compound	symmetry	case	functional	remark	result
orthorhombic SnPb4Te5 (100)	Immm	d_slab = 4.5 Å	DFT (LDA)	doubtful: it includes the strain energy of another functional's geometry	surface energy 0.35 J/m2
monoclinic CaSb2O4	C2/m	ultrathin sheet, 2L	rVV10	-	electron effective mass 0.64 m_e
tetragonal Al6CuTa	P4/mmm	neutral Al vacancy (V_Al) (next to 8 Al and 4 Ta), supercell size: 32 atoms	DFT-r2SCAN	-	mean outward shift of the defect site's first shell of neighbours -0.027 Å; largest shift of a host atom 0.059 Å
trigonal SnSrTeO6	P312	substitutional In on the Sn site (In_Sn), 1 in every 6 substituted	DFT-PBEsol	-	substitution energy 2.52 eV
orthorhombic Al2Ti (010)	Pmmn	d_slab = 3.7 Å	DFT-r2SCAN	-	work function 3.76 eV
TiSi2-type Al2Ru (100)	-	d_slab = 3.5 Å	HSE12	doubtful: it includes the strain energy of another functional's geometry	surface energy 2.39 J/m2
MgHg6Te7	Cm	neutral Te interstitial, 42-atom cell, from the pure elements	DFT-HSE06	doubtful: it includes the strain energy of another functional's geometry	formation energy 1.28 eV
monoclinic In2SSeTe	Cm	ultrathin sheet, number of layers: 1	r²SCAN+D3(BJ)	doubtful	ionization potential 5.11 eV
orthorhombic BiAsS3 (010)	Pnma	d_slab = 7.5 Å	DFT (LDA)	-	ionization potential 5.06 eV
monoclinic Ag6RbCsTe2S2	Cm	-	DFT-r2SCAN	-	formation energy -0.47 eV/atom
tetragonal Nb5Ge2Sb	I4/mcm	neutral H interstitial (H_i), 32-atom supercell, referenced to the pure elements	vdW-DF3-opt2	doubtful: it includes the strain energy of another functional's geometry	formation energy -0.56 eV
monoclinic Al7InAs7Sb	Cm	substitutional P on the As site (P_As) (site 1 of 7), 1 in every 21 substituted	DFT-r2SCAN	-	lattice constant a 13.52 Å; lattice constant b 4.090 Å; lattice constant c 14.19 Å; mean distance from the doped site to its 4 nearest neighbours 2.413 Å; change in volume per atom -0.451 %
rhombohedral ordered YTe0.5Se0.5	R3m	substitutional P on the Se site (P_Se), 1 in every 7 substituted	DFT-HSE06	-	density of states within about 0.4 eV of the Fermi level 0.224 states/eV per atom
hexagonal In3AuSr3Ge2 (10-10)	P-62m	d_slab = 13.0 Å	DFT-r2SCAN	-	density of states within about 0.2 eV of the Fermi level 0.401 states/eV per atom
Ge	P-3m1	Be substituting for Ge, 1 in 36	DFT-r2SCAN	doubtful	substitution energy 0.88 eV
Sb4STe5	C2/m	sheet, 1 layer	rVV10	-	cleavage energy 0.43 J/m2